Calculated properties

* uncovered W(110) vs. NH2/NH-terminated amorphous Si3N4 (4.3 and 4.3 per nm² respectively), initial uptake of Mo(CO)6 after the inhibitor acetylacetone (enol) (100 Pa; a full layer wherever it stays), under 10 Pa of precursor: transition-state theory on optB88-vdW//r²SCAN+rVV10 (no better than guessing on published processes) (remark: r2SCAN+rVV10 missed its lab check on sticking probabilities; first steps on ideal surfaces, not a film's selectivity; one patch of a glass that a learned potential made; the slab has a lower form; this approach missed its lab check on selectivity; uptake on W(110) is rough) log10 of the uptake rate on W(110) over that on Si3N4 (150 °C) -13.9, log10 of the uptake rate on W(110) over that on Si3N4 (250 °C) -11.9, log10 of the uptake rate on W(110) over that on Si3N4 (350 °C) -10.5